1. Ni₂TlS₂ (I4/mmm), (101) surface plane, 10.7 Å thick film: LDA work function 4.95 eV
2. CaZn2AsSb (P3m1), (11-20) surface, 6.4 Å film: r²SCAN calculated direct gap Eg,dir 0.987 eV
3. Al₅P₃As₂ (Imm2), (100) surface plane, 3.9 Å thick film: GGA-PBE calculated energy gap 2.12 eV
4. CuAuSn (I4/mmm), (001) surface, 19.4 Å film: GGA-PBE average DOS within approximately ±0.2 eV of the Fermi level 0.445 states/eV per atom